Simulation summary

Al(CH₃CH(CH₂)CH₃)F₂ adsorbed at the Al termination of D0₂₃ ZrAl₃(110) was studied in optB88-vdW//rev-vdW-DF2 (remark: the same calculation in rev-vdW-DF2 missed its lab check on binding energies), where its harmonic free energy of adsorption at 10 Pa (200 °C) equals -0.82 eV, its harmonic free energy of adsorption at 10 Pa (300 °C) equals -0.53 eV and its harmonic free energy of adsorption at 10 Pa (400 °C) equals -0.25 eV.
Cu(Me-amd) adsorbed on Al/Cu-terminated η2-CuAl(001) (axes b < c < a) (Me-amd: N,N'-dimethylacetamidinate) was studied in rev-vdW-DF2 (remark: this method missed its lab check on binding energies), where its harmonic free energy of adsorption at 10 Pa (200 °C) equals -2.89 eV, its harmonic free energy of adsorption at 10 Pa (300 °C) equals -2.57 eV and its harmonic free energy of adsorption at 10 Pa (400 °C) equals -2.25 eV.